Calculated properties

HISS run on CaYSe2 (R-3m, #166) finished: density of states within about 0.4 eV of the Fermi energy = 0.313 states/eV per atom
r2SCAN+SOC run on rhombohedral Sb, Mg at a substitutional site (MgSb), 1 out of 32 finished: density of states within about 0.4 eV of the Fermi energy = 0.203 states/eV per atom
PBEsol run on Hf3Co2Zn3 (P31m, #157) finished: density of states within about 0.4 eV of the Fermi energy = 0.672 states/eV per atom
PBEsol run on Zr2TiNb3N6 (P3m1, #156), neutral Zr vacancy (VZr) (site 1 of 2), 48 atoms/cell finished: density of states within about 0.4 eV of the Fermi energy = 0.365 states/eV per atom
PBEsol run on CsPrCdTe3 (Cmcm, #63) finished: density of states within about 0.4 eV of the Fermi energy = 0.941 states/eV per atom, spin polarization P close to the Fermi level = 99.88 %, largest atomic spin magnetic moment = 2.098 μ_B
HSE06 run on ZrCoSi3 (Cmmm) finished: density of states within about 0.4 eV of the Fermi energy = 0.237 states/eV per atom
OFR2 run on fluorite-type PtSn2 (Fm-3m, #225), Pb substitutional on Sn (PbSn), 1 out of 16 finished: density of states within about 0.4 eV of the Fermi energy = 0.361 states/eV per atom
HSE06 run on RuB (P-6m2), Sb substituting for Ru, 1 in 18 finished: density of states within about 0.4 eV of the Fermi energy = 0.206 states/eV per atom
OFR2 run on MnAl (Pm-3m, #221), W substitutional on Al (WAl), W doping level: 6.25% finished: density of states within about 0.4 eV of the Fermi energy = 0.795 states/eV per atom, spin polarization P close to the Fermi level = -17.69 %, total magnetic moment per cell = 44.73 μ_B, largest atomic spin magnetic moment = 2.967 μ_B
optB86b-vdW run on PtNi2CuAl4 (P4mm, #99) finished: density of states within about 0.4 eV of the Fermi energy = 0.345 states/eV per atom
HSE06 run on InAl5 (P4/mmm, #123), Zn substitutional on Al (ZnAl) (site 1 of 3), 1 out of 20 (remark: doubtful: the k-mesh, or the interpolation on it, may be too coarse) finished: density of states within about 0.4 eV of the Fermi energy = 0.337 states/eV per atom
PBEsol run on Ca2Ru3O8 (P1, #1) (remark: doubtful: the moment doesn't fit the electron count, so bands are partly filled on this k-mesh) finished: density of states within about 0.4 eV of the Fermi energy = 0.504 states/eV per atom, spin polarization P close to the Fermi level = 0.17 %, largest atomic spin magnetic moment = 0.808 μ_B
PBEsol run on YPtAuIn (F-43m), neutral Y-on-Pt antisite, 32-atom cell finished: density of states within about 0.4 eV of the Fermi energy = 0.490 states/eV per atom
r2SCAN+D3(BJ) run on CaZnIn5 (P4/mmm) finished: density of states within about 0.4 eV of the Fermi energy = 0.382 states/eV per atom
TM run on Mo5Cr3N8 (Pmm2, #25), neutral C interstitial defect (C_i), 32 atoms/cell finished: density of states within about 0.4 eV of the Fermi energy = 0.510 states/eV per atom
HSE06 run on PdIn (Pm-3m, #221), Fe substitutional on Pd (FePd), Fe doping level: 6.25% finished: density of states within about 0.4 eV of the Fermi energy = 0.284 states/eV per atom, spin polarization P close to the Fermi level = -2.21 %, largest atomic spin magnetic moment = 2.982 μ_B
BEEF-vdW run on Sc3NiAu2 (P4/mmm, #123) finished: density of states within about 0.4 eV of the Fermi energy = 0.859 states/eV per atom
r2SCAN run on Ba2CuSi3 (Fmmm, #69) finished: density of states within about 0.4 eV of the Fermi energy = 0.315 states/eV per atom
r2SCAN run on Mn2FeGaN (P4/mmm, #123) finished: density of states within about 0.4 eV of the Fermi energy = 0.777 states/eV per atom, spin polarization P close to the Fermi level = -24.26 %, largest atomic spin magnetic moment = 2.730 μ_B
HSE06 run on Au5Ga2SnPb (Cm, #8) finished: density of states within about 0.4 eV of the Fermi energy = 0.294 states/eV per atom
HSE06 run on Ag2V3S6Te (P-62m) finished: density of states within about 0.4 eV of the Fermi energy = 0.312 states/eV per atom
r2SCAN+SOC run on ScFeSi (P-62m, #189) finished: density of states within about 0.4 eV of the Fermi energy = 0.762 states/eV per atom, largest atomic spin magnetic moment = 2.132 μ_B, highest atom-resolved orbital moment mL in absolute value = 0.059 μ_B
SG4 run on Y2Ni4GeAs3 (P-4m2, #115), neutral Ni-on-As antisite (NiAs) (4-fold site), 30 atoms/cell finished: density of states within about 0.4 eV of the Fermi energy = 0.559 states/eV per atom
r2SCAN+SOC run on AgCu8Se6 (R-3, #148), neutral native Cu interstitial (Cu_i), 30 atoms/cell finished: density of states within about 0.4 eV of the Fermi energy = 0.485 states/eV per atom
PBEsol run on Mo3WPt4 (Fmm2) finished: density of states within about 0.4 eV of the Fermi energy = 0.665 states/eV per atom, mixing energy relative to MoPt and WPt in the Pmma structure = -2.774 meV/atom
LDA run on Mg2YAg (Cmcm, #63), neutral Mg vacancy (VMg), 32 atoms/cell finished: density of states within about 0.4 eV of the Fermi energy = 0.657 states/eV per atom
r2SCAN run on Ag2Cu7 (R-3, #148), Pd substitutional on Cu (PdCu) (next to 6 Ag and 6 Cu), 1 out of 28 finished: density of states within about 0.4 eV of the Fermi energy = 0.287 states/eV per atom
PBEsol run on La2Rh4GaAs3 (C222), Ni substituting for Rh (site 2 of 3), 1 in 12 finished: density of states within about 0.4 eV of the Fermi energy = 0.640 states/eV per atom
PBEsol run on PtAu3 (P-6m2), Co substituting for Pt, 1 in 9 (remark: doubtful) finished: density of states within about 0.4 eV of the Fermi energy = 0.481 states/eV per atom
HISS run on Ca3YAl8 (P3m1), neutral Al-on-Ca antisite (next to 12 Al, 1 Ca and 3 Y), 36-atom cell finished: density of states within about 0.4 eV of the Fermi energy = 0.428 states/eV per atom
r2SCAN+rVV10 run on TaNb3Co8 (P3m1), neutral Co vacancy (site 2 of 4), 36-atom cell finished: density of states within about 0.4 eV of the Fermi energy = 1.155 states/eV per atom, spin polarization P close to the Fermi level = -14.33 %, total magnetic moment per cell = 41.55 μ_B, largest atomic spin magnetic moment = 1.786 μ_B
HSE12s run on MgLaRhSi2 (I-4m2, #119) finished: density of states within about 0.4 eV of the Fermi energy = 0.343 states/eV per atom